First-principles data

RPBE gives the Al self-interstitial atom diffusing along the Σ5 (210) symmetric [001] tilt grain boundary in RuAl with the CsCl structure (remark: not checked against measurements; the defect's lowest form includes an antisite, and might come apart; a path might leave an antisite behind) a minimum migration barrier over directions, relative to the bulk value of 0.83 eV and a migration barrier in the easiest direction minus the bulk's, plus the segregation energy of -2.60 eV.